First-principles data

Ge(OH)$_3$-OSiH$_3$ in water, reactant state, dash marks the bond to be attacked by ωB97M-V/SMD//B3LYP-D4 → Ge-O Wiberg bond order (bond to the leaving group) 0.74, q$_{IAO}$(central Ge) 1.80 e, partial charge on the leaving oxygen from intrinsic atomic orbital analysis -0.98 e, HOMO energy level (E$_{HOMO}$) -11.138 eV, ε$_{LUMO}$ (orbital may be diffuse) 0.470 eV